Computed values

Crystal & Space group & Theory & Remark & Magnetic moment per atom [μB/atom] \\
\hline
GeMnRh & Pnma, No. 62 & r2SCAN meta-GGA & - & 1.3 \\
IrK3O4 & I4/mmm, No. 139 & r2SCAN meta-GGA & the magnetic order is undecided & 0.2 \\
CeIr2 & Fd-3m & DFT (PBEsol) & - & 0.0 \\
RbS3YZn & Cmcm, No. 63 & r2SCAN+rVV10 & - & 0.0 \\
N2WZr & Pnma, No. 62 & r2SCAN meta-GGA & - & 0.0 \\
zirconium titanate & P2/c, No. 13 & HSE06 hybrid DFT & - & 0.0 \\
Sc3Pt5 & Cmmm & r2SCAN meta-GGA & - & 0.0 \\
Mg2Rh & I4/mmm, No. 139 & r2SCAN meta-GGA & - & 0.0 \\